With r2SCAN meta-GGA, we obtain for a Zn atom (bonded to 4 O; 3.77 Å from the defect) at an O vacancy (charge 0; the missing O was bonded to 3 Ga; nearest metals Ga at 1.4 Å, Ga at 1.7 Å, Ga at 2.1 Å, Ga at 3.5 Å and Ga at 3.5 Å) in amorphous indium gallium zinc oxide with an atomic ratio of In:Ga:Zn = 1:3:2 (remark: such values missed their lab check; a learned potential made the glass) a nuclear quadrupole coupling constant C_Q of ⁶⁷Zn of 27.6 MHz and a quadrupolar asymmetry of 0.73.
With r2SCAN meta-GGA, we obtain for a Zn atom (bonded to 4 O; 3.57 Å from the defect) at an O vacancy (charge 0; the missing O was bonded to 1 Ga and 2 Zn; nearest metals Zn at 1.8 Å, Zn at 2.4 Å, Ga at 3.5 Å, Zn at 3.6 Å and Zn at 3.6 Å) in amorphous form of InGaZnO<sub>4</sub> (remark: such values missed their lab check; a learned potential made the glass; it may ionize in a larger cell; includes a lasting rearrangement of the glass) a nuclear quadrupole coupling constant C_Q of ⁶⁷Zn of 25.0 MHz and a quadrupolar asymmetry of 0.80.
With r²SCAN with semicore states, we obtain for a Zn atom (bonded to 4 O at 1.93 to 2.08 Å) in amorphous indium gallium zinc oxide with an atomic ratio of In:Ga:Zn = 2:2:1 (defect-free, melt-quenched sample 7) (remark: such values missed their lab check; a learned potential made the glass) a nuclear quadrupole coupling constant C_Q of ⁶⁷Zn of 16.5 MHz.
With LAK on r²SCAN geometries, we obtain for a Zn atom (bonded to 4 O; 2.81 Å from the defect) at an O vacancy holding one H (charge -1; as H on metal; the missing O was bonded to 4 Zn; nearest metals Zn at 1.9 Å, Zn at 2.1 Å, Zn at 2.1 Å, Zn at 2.8 Å and Zn at 3.0 Å) in amorphous indium gallium zinc oxide with an atomic ratio of In:Ga:Zn = 1:1:4 (remark: such values missed their lab check; a learned potential made the glass; it may ionize in a larger cell; metals trap two of the electrons, and in HSE06 such forms are almost never as stable as charge +1) a nuclear quadrupole coupling constant C_Q of ⁶⁷Zn of 20.7 MHz.
With HSE06 on r²SCAN geometries, we obtain for a Zn atom (bonded to 5 O; 3.47 Å from the defect) at an O vacancy holding two H (charge +2; as one H on metal and a hydroxyl; the missing O was bonded to 1 In, 2 Ga and 1 Zn; nearest metals Zn at 1.8 Å, In at 2.0 Å, Ga at 2.4 Å, Ga at 2.8 Å and Ga at 3.2 Å) in amorphous In-Ga-Zn oxide (In:Ga:Zn = 1:2:1) (remark: such values missed their lab check; a learned potential made the glass; includes a lasting rearrangement of the glass; the sign means little, as η is near 1) a nuclear quadrupole coupling constant C_Q of ⁶⁷Zn of -16.7 MHz.
With LAK on r²SCAN geometries, we obtain for a Zn atom (bonded to 4 O at 1.92 to 1.99 Å) in a-InZnO (In:Zn = 1:3) (defect-free, melt-quenched sample 1) (remark: such values missed their lab check; a learned potential made the glass) a nuclear quadrupole coupling constant C_Q of ⁶⁷Zn of 19.7 MHz.
With r2SCAN meta-GGA, we obtain for a Zn atom (bonded to 5 O; 2.38 Å from the defect) at interstitial H (charge +1; as a hydroxyl; nearest metals Zn at 2.4 Å, In at 2.5 Å, Zn at 2.5 Å, In at 2.6 Å and In at 2.6 Å) in amorphous In-Ga-Zn oxide (In:Ga:Zn = 4:2:3) (remark: such values missed their lab check; a learned potential made the glass) a nuclear quadrupole coupling constant C_Q of ⁶⁷Zn of -19.3 MHz and a quadrupolar asymmetry of 0.36.
Calculations on a Zn atom (bonded to 4 O; 3.02 Å from the defect) at an O vacancy (charge 0; the missing O was bonded to 2 In and 2 Zn; nearest metals Zn at 1.7 Å, In at 2.2 Å, In at 2.6 Å, Zn at 3.0 Å and Ga at 3.1 Å) in amorphous indium gallium zinc oxide with an atomic ratio of In:Ga:Zn = 1:1:2 with r2SCAN meta-GGA (remark: such values missed their lab check; a learned potential made the glass) yield a nuclear quadrupole coupling constant C_Q of ⁶⁷Zn of 24.1 MHz and a quadrupolar asymmetry of 0.26.
Calculations on a Zn atom (bonded to 3 O; to 4 O without the defect; 1.76 Å from the defect) at an O vacancy (charge +2; the missing O was bonded to 1 In and 3 Zn; nearest metals Zn at 1.8 Å, Zn at 2.7 Å, In at 3.1 Å, Zn at 3.5 Å and Ga at 3.6 Å) in amorphous In-Ga-Zn oxide (In:Ga:Zn = 2:1:2) with HSE06 on r²SCAN geometries (remark: such values missed their lab check; a learned potential made the glass; includes a lasting rearrangement of the glass) yield a nuclear quadrupole coupling constant C_Q of ⁶⁷Zn of 32.1 MHz.
With r²SCAN with semicore states, we obtain for a Zn atom (bonded to 4 O at 1.92 to 2.12 Å) in a-InZnO (In:Zn = 1:1) (defect-free, melt-quenched sample 2) (remark: such values missed their lab check; a learned potential made the glass) a nuclear quadrupole coupling constant C_Q of ⁶⁷Zn of 21.7 MHz.
Calculations on a Zn atom (bonded to 4 O; 2.78 Å from the defect) at an O vacancy (charge +2; the missing O was bonded to 1 In, 1 Ga and 2 Zn; nearest metals Zn at 2.0 Å, Ga at 2.1 Å, In at 2.3 Å, Zn at 2.8 Å and Zn at 3.0 Å) in amorphous indium gallium zinc oxide with an atomic ratio of In:Ga:Zn = 5:1:6 with r2SCAN meta-GGA (remark: such values missed their lab check; a learned potential made the glass) yield a nuclear quadrupole coupling constant C_Q of ⁶⁷Zn of 22.3 MHz and a quadrupolar asymmetry of 0.62.
Calculations on a Zn atom (bonded to 5 O; to 4 O without the defect; 4.00 Å from the defect) at an O vacancy holding one H (charge -1; as H on metal; the missing O was bonded to 2 In and 2 Ga; nearest metals In at 2.0 Å, In at 2.3 Å, Ga at 2.3 Å, Ga at 2.3 Å and In at 2.9 Å) in amorphous indium gallium zinc oxide with an atomic ratio of In:Ga:Zn = 3:2:1 with r2SCAN meta-GGA (remark: such values missed their lab check; a learned potential made the glass; it may ionize in a larger cell; metals trap two of the electrons, and in HSE06 such forms are almost never as stable as charge +1) yield a nuclear quadrupole coupling constant C_Q of ⁶⁷Zn of 21.0 MHz and a quadrupolar asymmetry of 0.84.
Calculations on a Zn atom (bonded to 4 O; 3.70 Å from the defect) at an O vacancy (charge +2; the missing O was bonded to 4 Zn; nearest metals Zn at 2.4 Å, Zn at 2.5 Å, Zn at 2.5 Å, Zn at 2.7 Å and Zn at 3.6 Å) in a-GaZnO (Ga:Zn = 1:5) with HSE06 on r²SCAN geometries (remark: such values missed their lab check; a learned potential made the glass) yield a nuclear quadrupole coupling constant C_Q of ⁶⁷Zn of 19.8 MHz.
Calculations on a Zn atom (bonded to 4 O at 1.93 to 2.02 Å) in amorphous indium gallium zinc oxide with an atomic ratio of In:Ga:Zn = 3:1:2 (defect-free, melt-quenched sample 4) with r2SCAN meta-GGA (remark: such values missed their lab check; a learned potential made the glass) yield a nuclear quadrupole coupling constant C_Q of ⁶⁷Zn of 16.9 MHz and a quadrupolar asymmetry of 0.33.
With r2SCAN meta-GGA, we obtain for a Zn atom (bonded to 4 O; 3.75 Å from the defect) at an O vacancy holding two H (charge +2; as one H on metal and a hydroxyl; the missing O was bonded to 1 Ga and 3 Zn; nearest metals Ga at 1.7 Å, Zn at 2.0 Å, Zn at 2.1 Å, Zn at 2.4 Å and Ga at 3.3 Å) in amorphous indium gallium zinc oxide with an atomic ratio of In:Ga:Zn = 1:3:6 (remark: such values missed their lab check; a learned potential made the glass; includes a lasting rearrangement of the glass) a nuclear quadrupole coupling constant C_Q of ⁶⁷Zn of 25.7 MHz and a quadrupolar asymmetry of 0.66.
Calculations on a Zn atom (neighbours O at 1.94, 1.98 and 2.05 Å; H at 1.73 Å; nearest metal Zn at 3.07 Å; 1.73 Å from the defect) at an O vacancy holding two H (charge +2; as one H on metal and a hydroxyl; the missing O was bonded to 4 In and 1 Zn; nearest metals Zn at 2.0 Å, In at 2.3 Å, In at 2.6 Å, In at 2.7 Å and In at 2.8 Å) in a-InZnO (In:Zn = 5:1) with r2SCAN meta-GGA (remark: such values missed their lab check; a learned potential made the glass) yield a nuclear quadrupole coupling constant C_Q of ⁶⁷Zn of 22.0 MHz and a quadrupolar asymmetry of 0.28.
With r²SCAN with semicore states, we obtain for a Zn atom (bonded to 4 O at 1.95 to 2.05 Å) in a-InZnO (In:Zn = 1:5) (defect-free, melt-quenched sample 2) (remark: such values missed their lab check; a learned potential made the glass) a nuclear quadrupole coupling constant C_Q of ⁶⁷Zn of 23.0 MHz.
Calculations on a Zn atom (bonded to 4 O at 1.93 to 2.09 Å) in amorphous Ga-Zn oxide (Ga:Zn = 2:1) (defect-free, quenched sample 2) with HSE06 on r²SCAN geometries (remark: such values missed their lab check; a learned potential made the glass) yield a nuclear quadrupole coupling constant C_Q of ⁶⁷Zn of 51.3 MHz.